Simulation summary

Crystal; Space group; Method; Remark; Result
Fe2CoZnN; P4/mmm; r²SCAN; -; "magnitude of CQ(N) 0.314 MHz; N NQR frequency ν_NQR (highest line) 0.236 MHz"
Cl₃CuNd₄O₁₅Te₅; C2; HSE06; 4f levels left out; calculated band-gap energy 2.98 eV